Q: What does r2SCAN+rVV10 with HSE06 band edges give for the C2/c Cu₆Sn₅(001)/F4̄3m InSb(110) interface (remark: this method failed a lab check: a barrier's change between two metals on one substrate)?
A: The electron Schottky barrier is -0.05 eV and the hole Schottky barrier is 0.14 eV.